First-principles data

At the HSEsol level, BaNaP (No. 194) shows a theoretical least direct gap of 1.42 eV, a theoretical band gap with spin-orbit coupling of 1.19 eV, a density of 3.84 g/cm³ and an energy above competing phases of 60 meV/atom.